DFT results

Within DFT-r2SCAN, Rb2B10O14(OH)4·H2O (space group P-1, triclinic) is found to have a computed minimum direct band gap of 6.64 eV.
Within DFT-r2SCAN, cobalt(II) oxide (CoO) (space group R-3m, rhombohedral) (remark: the magnetic order is undecided) is found to have a net spin moment of 0.50 μB per atom.